We ran r²SCAN molecular dynamics on the recoil ejection of As from the surface of bare InAs(110) (kick along the outward normal to the As atom, which has 3 As-In bonds to the surface and is outermost, 1.57 nm² cell at 0 K, one trajectory after a recoil of 6.863 eV) and found that its magnetisation integrated within the As's atomic spheres at t = 142.08 fs is 1.20 Bohr magnetons and its magnetisation integrated within the As's atomic spheres at t = 178.83 fs is 1.25 Bohr magnetons.
We ran r²SCAN molecular dynamics on the recoil ejection of As from the surface of GaAs(100)-(2×2), ending in As-S pairs (kick along the outward normal to the As atom, which has 2 As-Ga and 1 As-S bonds to the surface and is outermost, 1.28 nm² cell at 0 K, one trajectory after a recoil of 6.679 eV) and found that its magnetisation integrated within the As's atomic spheres at t = 14.13 fs is 0.00 Bohr magnetons, its magnetisation integrated within the As's atomic spheres at t = 26.57 fs is 0.00 Bohr magnetons, its magnetisation integrated within the As's atomic spheres at t = 45.19 fs is 0.00 Bohr magnetons, its magnetisation integrated within the As's atomic spheres at t = 69.89 fs is 0.72 Bohr magnetons, its magnetisation integrated within the As's atomic spheres at t = 120.85 fs is 1.09 Bohr magnetons and its magnetisation integrated within the As's atomic spheres at t = 205.79 fs is 1.23 Bohr magnetons.